1. aminated monoclinic HfO2(001), with 3.8 bridging NH2 and 3.8 bridging OH per nm², band of the bend of OH bonded to two Hf (the lower in wavenumber of 2 such; 4 modes per cell), 1.1 nm² cell: r²SCAN+rVV10 (remark: such values missed their lab check in r2SCAN+rVV10) ω_harm (intensity-weighted mean) 849 cm^-1, harmonic frequency with H replaced by D 619 cm^-1
2. interstitial H in amorphous Ga-Zn oxide (Ga:Zn = 2:1), 168-atom sample no. 3, Fermi level at the conduction band minimum, against ½H2: r2SCAN meta-GGA (remark: a learned potential made the glass; the activation energy is too high, to judge by measurements) formation energy of the most stable site plus percolation barrier for migration, charge +1 0.62 eV
3. pair of neutral Br and Tl atoms in vacuum, lowest electronic state found, head-on collision, by centre-of-mass energy: scalar-relativistic CCSD(T) (remark: not checked against measurements) classical turning point at 300 eV 0.958 angstrom, classical turning point at 1000 eV 0.710 angstrom, classical turning point at 3000 eV 0.518 angstrom
4. Ti_Ir at the Σ5 (310)[001] STGB of CsCl-type IrAl, substituting on the most open Ir site, one solute atom per 0.85 nm²: r2SCAN meta-GGA (remark: not checked against measurements) energy of the segregated solute minus that of the solute on a substitutional site in bulk IrAl -1.32 eV
5. gaseous GaCl2(NH2), name: amidodichlorogallium: PBE0-D3(BJ)//ωB97X-D3(BJ) vertical ionization energy 10.22 eV
6. clean Mo(110), C atom (in C10H14CuO4; bonded to O and 2 C, and to Mo of the surface; one of 2 alike) of the adsorbed product of the step Cu(acac)2 → Cu(acac)* + acac*, coverage 0.89 per nm²: PBEsol ΔSCF on r²SCAN+rVV10 geometries (remark: its lab check passed, but had no case like this; the product may have lower forms) C 1s XPS peak position on a Fermi-referenced binding-energy scale calibrated with one measured line 286.09 eV
7. Si–O bond cleavage in Si(OSiH₃)₂(OH)-OSiH₃ (SiO₂ cluster model) by two HF molecules in aqueous solution, 3 further explicit waters, etchant at 1 mol/L, its parts already together, associative path: PBE0-D3(BJ)/SMD//B3LYP-D4 (remark: this method missed its lab check) G_rel of the reactant complex (RC) at 25 °C, with the infinitely separated reactants set to zero 25.5 kJ/mol, ΔG of TS1 for Si-F bond formation at 25 °C with respect to the separate reactants 69.5 kJ/mol, G(first intermediate, adduct) − G(separated reactants) at 25 °C 54.1 kJ/mol, relative Gibbs energy of the adduct INT2 (25 °C, separated reactants as zero) 51.9 kJ/mol, relative free energy of the product complex (PC) at 25 °C, with the sum of the isolated reactants set to zero 24.3 kJ/mol
8. hydroxylated (0001) surface of α-Al₂O₃ with a bridging OH density of 15.3 nm⁻², O atom (in a molecule with no bond to the surface; bonded to H and C; accepting 2 H bonds from O, donating an H bond to O) of intact adsorbed iPrOH, coverage 0.73 per nm²: PBEsol ΔSCF on r²SCAN+rVV10 geometries (remark: not checked against measurements) core-level O 1s binding-energy shift (relative to O bonded to H and C in gaseous iPrOH) -1.97 eV
9. the reaction SiHN(CH3)2* → N(CH3)2* + SiH* on Ru/Si-terminated CsCl-type RuSi(110): harmonic transition-state theory on RPBE//rev-vdW-DF2 log10 of the forward rate coefficient in s⁻¹ at 200 °C 2.4, log10 of the forward rate coefficient in s⁻¹ at 300 °C 4.3, log10 of the forward rate coefficient in s⁻¹ at 400 °C 5.7, common logarithm of the rate constant of the back reaction in s⁻¹ per site, at 300 °C and unit coverages 12.6
10. non-crystalline In–Ga–Zn oxide with [In]:[Ga]:[Zn] = 3:1:1, O atom (neighbours Ga at 1.87 Å (which has 4 O), Ga at 1.91 Å (4 O), In at 2.22 Å (6 O), In at 2.46 Å (6 O); 2.22 Å from the defect) at an O vacancy (charge +2; the missing O was bonded to 1 In and 2 Ga; nearest metals Ga at 2.0 Å, In at 2.1 Å, Ga at 2.3 Å, Zn at 2.7 Å and In at 3.4 Å): LAK on r²SCAN geometries (remark: such values missed their lab check; a learned potential made the glass) ¹⁷O quadrupolar coupling constant C_Q 2.49 MHz, η_Q 0.56
11. bare W(110), (cyclopentadienyl)tris(dimethylamido)hafnium adsorbed on a full inhibitor layer of hexafluoroacetylacetone (enol) (bound by Hhfac → C5HO2F6* + ½ H2; 2.0 per nm²), 1.48 nm² cell, gas at 10 Pa: transition-state theory on optB88-vdW//r²SCAN+rVV10 (remark: not checked against measurements; with estimated vibrations) common logarithm of the fraction of sites occupied by the intact molecule at equilibrium at 250 °C, disregarding reactions -4.8
12. bare Ru(0001), (cyclopentadienyl)tris(dimethylamido)hafnium adsorbed on a full inhibitor layer of methanethiol (bound by MeSH → CH3S* + ½ H2; 6.3 per nm²), less one molecule per cell,, 1.57 nm² cell: transition-state theory on r²SCAN+rVV10 (remark: not checked against measurements; with estimated vibrations) activation energy of non-dissociative desorption at 250 °C (Arrhenius) 0.67 eV, base-10 logarithm of the Arrhenius A factor for non-dissociative desorption in s⁻¹ at 250 °C 19.1, log10(k_des/s⁻¹) for molecular desorption at 150 °C 11.1, log10(k_des/s⁻¹) for molecular desorption at 250 °C 12.7
13. the aqueous equilibrium [SnCl5(H2O)]⁻ + Cl⁻ ⇌ [SnCl6]²⁻ + H2O: ωB97M-V/C-PCM//B3LYP-D4 with no outer waters (remark: the same calculation in ωB97M-V/SMD missed its lab check) log10 of the stability constant at 25 °C 4.1
14. hafnium zirconate (space group Pc, No. 7), Ag atom occupying a Hf lattice site (Ag_Hf), an ordered alloy, in its lowest form at each charge: HSE06 hybrid DFT (remark: the supercell may bias an open shell's anisotropy; not checked against measurements) formation energy shift per percent of tensile biaxial (001) strain, q = -2, at E_F = E_V -61 meV/%, slope of defect formation energy vs. tensile strain, uniaxial stress along [100], charge -2, Fermi level at the valence band edge 8 meV/%
15. amorphous ternary oxide containing indium and zinc in a mole ratio of 1 to 1, O atom (bonded to 3 In and 1 Zn; 3.86 Å from the defect) at interstitial H (charge -1; as a hydroxyl; nearest metals Zn at 2.5 Å, Zn at 2.5 Å, Zn at 2.6 Å, In at 2.6 Å and In at 2.6 Å): r2SCAN meta-GGA (remark: such values missed their lab check; a learned potential made the glass; metals trap two of the electrons, and in HSE06 such forms are almost never as stable as charge +1) ¹⁷O quadrupolar coupling constant C_Q 2.38 MHz, η_Q 0.39
16. reaction Ir(C2H4)2Cp(g) + 5/4 (CH3)3CNH2(g) → Ir(s) + 51/8 C2H4(g) + 5/4 HCN(g): ωB97M(2) with measured sublimation enthalpies (remark: the same calculation in ωB97M-V missed its lab check) reaction enthalpy at 298 K 5.36 eV
17. a-SiO₂ with 4.1 Si-CH₃ groups/nm², etch step (*O)2Si(CH3)2 + HCl(g) → (*O)SiCl(CH3)2 + *OH (HCl breaking the Si-O back bond), at the Si that starts bonded to O at 1.64, O at 1.65, C at 1.84 and C at 1.85 Å, whose 1.65 Å bond breaks, 1.45 nm² cell: r²SCAN+rVV10 (remark: not checked against measurements; one patch of a glass that a learned potential made; one site of one small amorphous model) E_ads of the reactant (negative if bound) -0.32 eV, reaction energy from separated reactants to product at the most favorable site found -0.76 eV
18. gas-phase reaction SMe → S + Me: ωB97M-V//PBE0-D3(BJ) (remark: not checked against measurements) enthalpy of bond dissociation at 298 K 313.1 kJ/mol, Δ_rG (298 K, 1 bar) 278 kJ/mol, Δ_rG (500 K, 1 bar) 253 kJ/mol, Δ_rG (700 K, 1 bar) 228 kJ/mol
19. dissociation of adsorbed HCN into adsorbed CN and H on Rh(211): rev-vdW-DF2 (remark: this method missed its lab check) activation energy from the adsorbed reactant 0.38 eV, transition-state energy referenced to the vapour-phase reactant -1.86 eV
20. pentatitanium trisilicide (space group P6₃/mcm, No. 193), Sn atom occupying a Ti lattice site (Sn_Ti), the lowest of the inequivalent sites, rich limits set by the pure elements or spontaneous vacancies, ignoring other compounds: r2SCAN meta-GGA (remark: not checked against measurements) dissolution energy of Sn from bulk Sn (Ti-rich) 2.18 eV, dissolution energy of Sn from bulk Sn (Si-rich) 0.88 eV
21. cobalt interstitial in methylated silica glass (SiCOH) with two methyls per three silicon atoms, charge 0, mean over cells' lowest sites: r2SCAN meta-GGA (remark: this method missed its lab check; the glass is a bond-switching model) shortest interatomic distance from Co 1.57 angstrom
22. Si(100)-(2×1), with one H on each dimer atom, reaction Si-H* + BCl3 → Si-Cl* + BHCl2, 1.18 nm² cell: ωB97M-V//r²SCAN+rVV10 (remark: r2SCAN+rVV10 missed its lab check on barriers) E_TS − E_IS, with the adsorbed state as initial state (IS) 0.68 eV, transition-state level, with the zero of energy at the separated reactants 0.36 eV
23. amorphous In-Ga-Zn oxide (In:Ga:Zn = 1:2:1), O atom (neighbours Ga at 1.86 Å (which has 4 O), Ga at 1.94 Å (5 O), Zn at 1.96 Å (4 O); 3.16 Å from the defect) at an O vacancy (charge +1; the missing O was bonded to 3 Ga; nearest metals Ga at 1.7 Å, Ga at 1.9 Å, Ga at 2.6 Å, Ga at 3.4 Å and Zn at 3.4 Å): LAK on r²SCAN geometries (remark: not checked against measurements; a learned potential made the glass; this form is never the stable one in HSE06) ¹⁷O Fermi contact term -38.4 MHz, oxygen-17 principal hyperfine parameter A of smallest magnitude -26.8 MHz, intermediate-magnitude ¹⁷O A-tensor principal component -26.9 MHz, largest-magnitude principal component of the oxygen-17 hyperfine interaction -61.5 MHz
24. amorphous ternary oxide containing gallium and zinc in a mole ratio of 1 to 2, O atom (bonded to 1 Ga and 2 Zn at 1.82 to 1.90 Å), defect-free, quenched sample 2: r2SCAN meta-GGA (remark: such values missed their lab check; a learned potential made the glass) ¹⁷O quadrupolar coupling constant C_Q 5.08 MHz, η_Q 0.25